First-principles data

| crystal | case | theory | remark | Arrhenius activation energy referenced to the adsorbed state at 400 °C [eV] | log10 of the first-order rate constant for reaction of the adsorbed species, in s⁻¹, at 400 °C | lg(k_rev/s⁻¹), T = 400 °C | base-10 logarithm of the product desorption rate constant in s⁻¹ at 400 °C | log10 of the probability of reaction per gas-surface collision at 400 °C |
|---|---|---|---|---|---|---|---|---|
| amorphous TiO2 with 4.1 OH per nm² | reaction O-H* + MoCl5 → O-MoCl4* + HCl at a full inhibitor layer of acetylacetone (enol) (bound by Hacac + OH* → C5H7O2* + H2O; 2.0 per nm²), less one molecule per cell,, 1.46 nm² cell, gas at 10 Pa | transition-state theory on optB88-vdW//r2SCAN+rVV10 | not checked against measurements; one patch of a glass that a learned potential made; with estimated vibrations | 0.22 | 11.6 | 11.8 | 13.0 | 0.0 |